Q: What does DFT (LDA) give for a slab model of the (10-10) surface of NiGe (about 10 Å thick, with ruthenium in place of the outermost nickel)?
A: The WF is 4.51 eV.

Q: What does BEEF-vdW give for the (010) surface of Sc5SbSe4 in Immm (9.7 Å film)?
A: The WF is 3.41 eV.